DFT-PBE run on WS2, sheet, -1% biaxial strain in its plane finished: ionisation energy = 5.67 eV
PBE+D3(BJ) run on GeSSe, 2D form, +1% in-plane biaxial strain (remark: doubtful) finished: ionisation energy = 6.04 eV
DFT-PBEsol run on ZrSSe, 2D form (remark: doubtful) finished: ionisation energy = 5.80 eV
DFT-r2SCAN run on SbAlSe2Te, sheet (remark: doubtful) finished: ionisation energy = 5.17 eV